First-principles data

With DFT-PBEsol, we obtain for ordered SnP0.5As0.5 (R3m) a cell volume per atom of 31 Å^3/atom.
Calculations on Sn3HfO8 (C2/m) with PET-OMAD-S (machine-learned potential) yield a cell volume per atom of 12 Å^3/atom.